transition-state theory on r²SCAN+rVV10 (no better than guessing on published processes) predicts that the initial uptake of MoCl5 after the inhibitor aniline (100 Pa; a full layer wherever it stays) on bare C54-TiSi2(001) versus amorphous SiO2 with 4.1 OH per nm² (precursor at 10 Pa) (remark: this method missed its lab check on sticking probabilities; first steps on ideal surfaces, not a film's selectivity; one patch of a glass that a learned potential made; the limits are for a further step that takes 1 s or no time; the slab has a lower form; this approach missed its lab check on selectivity; uptake on SiO2 may be too low; uptake on TiSi2(001) is rough) has a lower limit of the base-10 logarithm of the rate of uptake on TiSi2(001) relative to that on SiO2 at 250 °C of -19.1, a lower limit of the base-10 logarithm of the rate of uptake on TiSi2(001) relative to that on SiO2 at 400 °C of -15.2, a lower limit of the base-10 logarithm of the rate of uptake on TiSi2(001) relative to that on SiO2 at 550 °C of -14.5, a log10(r_TiSi2(001)/r_SiO2) upper bound (250 °C) of -12.3, a log10(r_TiSi2(001)/r_SiO2) upper bound (400 °C) of -9.6 and a log10(r_TiSi2(001)/r_SiO2) upper bound (550 °C) of -7.8.